First-principles data

DFT-PBEsol predicts that Ti5Co6Ni (Immm) (at 3 GPa) has a cell volume per atom of 11.9 Å³ per atom. DFT-PBEsol gives orthorhombic Rh$_{10}$CrV (Imm2, #44) a cell volume per atom of 13.2 Å³ per atom.